Calculated properties

With r²SCAN, we obtain for BaSr<sub>5</sub>As<sub>3</sub> in No. 2 a maximum on-site magnetic moment of 0.17 μ_B, a saturation magnetisation μ_0M_s of 0.00 T, an absolute spin polarisation at the Fermi level of 0.00 % and an energy advantage of parallel spin alignment over the best alternative arrangement of -67 meV per magnetic atom.
Calculations on Mg<sub>4</sub>CoNi in No. 216 with r²SCAN yield a maximum on-site magnetic moment of 1.70 μ_B, a saturation magnetisation μ_0M_s of 0.16 T, an absolute spin polarisation at the Fermi level of 5 % and an energy advantage of parallel spin alignment over the best alternative arrangement of 27 meV per magnetic atom.
With HSE06, we obtain for Sr<sub>2</sub>LaCoO<sub>5</sub> in No. 33 a theoretical energy gap of 3.14 eV.
Calculations on the (211) surface of Sc2BiTe in Pbcm with r²SCAN yield a WF of 2.85 eV.
With r2SCAN+rVV10, we obtain for CrSeI in I41md (remark: with spin-orbit coupling) an energy above the convex hull of competing phases of 42 meV per atom.
With derived from the RPA on formation and cohesion (on r2SCAN's orbitals), we obtain for In10SnS14 in Pm a random-phase approximation (RPA) formation energy E<sub>f</sub> normalized per S atom of -1.23 eV.
With r2SCAN+rVV10, we obtain for Sb<sub>2</sub>TeS<sub>2</sub>O<sub>14</sub> (001) in No. 12 a valence band maximum below the vacuum level of 9.02 eV.
Calculations on AgAlO<sub>3</sub> in No. 51 with HSE06 yield a theoretical energy gap of 1.83 eV.
Calculations on fergusonite YNbO<sub>4</sub> in No. 15 with HSE06 yield a theoretical minimum direct energy gap of 5.38 eV and a theoretical band gap with SOC of 5.24 eV. Experimentally, it has an optical gap of 4.3 eV (luminescence excitation spectrum).
Calculations on NiGe<sub>3</sub> in No. 64 with r²SCAN yield a mean atomic volume of 15.6 Å3/atom.
Calculations on YCr<sub>2</sub>Mo<sub>5</sub>O<sub>12</sub> in No. 146 with r2SCAN+U yield a theoretical energy gap of 2.72 eV.
With r2SCAN+U+rVV10, we obtain for FePdSbO5 in P-1 an E<sub>form</sub> of -1.32 eV per atom.